Simulation summary

Tm₃CS₂ (#71) by Meep, on r2SCAN → extinction ratio of the wire-grid polariser at a wavelength of 365 nm 12.4 dB, WGP transmittance at 365 nm 72 %
Mn₃Fe (#123) by Meep, on r2SCAN → extinction ratio of the wire-grid polariser at a wavelength of 365 nm 33.2 dB, WGP transmittance at 365 nm 68 %
MgTa₂S₄ (#164), gap: own, wavelength: 365, period: 100, width: 30, height: 150 by Meep, on r2SCAN+rVV10 → extinction ratio of the wire-grid polariser at a wavelength of 365 nm 24.0 dB, WGP transmittance at 365 nm 68 %
GdCu₄In (#216) by Meep, on r2SCAN → extinction ratio of the wire-grid polariser at a wavelength of 365 nm 24.8 dB, WGP transmittance at 365 nm 67 %
Cu₂HgO₄ (#88) by Meep, on r2SCAN with the gap of HSE06 → extinction ratio of the wire-grid polariser at a wavelength of 365 nm 30.7 dB, WGP transmittance at 365 nm 64 %
TiGaSi (#63), gap: HSE06, wavelength: 365, period: 100, width: 30, height: 150 by Meep, on PBEsol → extinction ratio of the wire-grid polariser at a wavelength of 365 nm 40.9 dB, WGP transmittance at 365 nm 63 %
Fe5Al6 (I4/mmm) by Meep, on r2SCAN+rVV10 → extinction ratio of the wire-grid polariser at a wavelength of 365 nm 27.7 dB, WGP transmittance at 365 nm 65 %
SrLaIr (#11) by Meep, on r2SCAN → extinction ratio of the wire-grid polariser at a wavelength of 365 nm 21.8 dB, WGP transmittance at 365 nm 65 %
Zr₃Mn₄Si₄ (#71) by Meep, on r2SCAN → extinction ratio of the wire-grid polariser at a wavelength of 365 nm 31.1 dB, WGP transmittance at 365 nm 65 %
PrRuSn (#62) by Meep, on r2SCAN → extinction ratio of the wire-grid polariser at a wavelength of 365 nm 32.2 dB, WGP transmittance at 365 nm 65 %
Ti₃PbN (#63) by Meep, on r2SCAN → extinction ratio of the wire-grid polariser at a wavelength of 365 nm 29.8 dB, WGP transmittance at 365 nm 65 %
HfZrN2 (R-3m) by Meep, on r2SCAN → extinction ratio of the wire-grid polariser at a wavelength of 365 nm 0.3 dB, WGP transmittance at 365 nm 34 %
NbNiP (#62) by Meep, on r2SCAN+rVV10 → extinction ratio of the wire-grid polariser at a wavelength of 365 nm 34.6 dB, WGP transmittance at 365 nm 64 %
tetragonal spinel cupric chromite by Meep, on r2SCAN+U with the gap of HSE06 → extinction ratio of the wire-grid polariser at a wavelength of 365 nm 6.7 dB, WGP transmittance at 365 nm 72 %
Tb₃Ir₃Ga₈ (#71) by Meep, on r2SCAN → extinction ratio of the wire-grid polariser at a wavelength of 365 nm 34.4 dB, WGP transmittance at 365 nm 65 %
Ti₅Co₆In (#164) by Meep, on r2SCAN → extinction ratio of the wire-grid polariser at a wavelength of 365 nm 39.9 dB, WGP transmittance at 365 nm 65 %
Cu₂HfIn (#225) by Meep, on r2SCAN → extinction ratio of the wire-grid polariser at a wavelength of 365 nm 32.4 dB, WGP transmittance at 365 nm 64 %
Y2PdSb2 (P63mc) by Meep, on r2SCAN+rVV10 → extinction ratio of the wire-grid polariser at a wavelength of 365 nm 24.0 dB, WGP transmittance at 365 nm 66 %
HfNi₅ (#216) by Meep, on r2SCAN+rVV10 → extinction ratio of the wire-grid polariser at a wavelength of 365 nm 28.2 dB, WGP transmittance at 365 nm 66 %
NiRhB (#62) by Meep, on r2SCAN → extinction ratio of the wire-grid polariser at a wavelength of 365 nm 29.7 dB, WGP transmittance at 365 nm 65 %
GdBi (P4/mmm) by Meep, on r2SCAN → extinction ratio of the wire-grid polariser at a wavelength of 365 nm 30.0 dB, WGP transmittance at 365 nm 65 %
Mg₆NiTe₂ (#189) by Meep, on r2SCAN+rVV10 → extinction ratio of the wire-grid polariser at a wavelength of 365 nm 25.8 dB, WGP transmittance at 365 nm 66 %
Ta₄Nb₄W (#139) by Meep, on r2SCAN → extinction ratio of the wire-grid polariser at a wavelength of 365 nm 35.0 dB, WGP transmittance at 365 nm 65 %
AgZn₆Ga₆ (#71) by Meep, on r2SCAN → extinction ratio of the wire-grid polariser at a wavelength of 365 nm 28.7 dB, WGP transmittance at 365 nm 83 %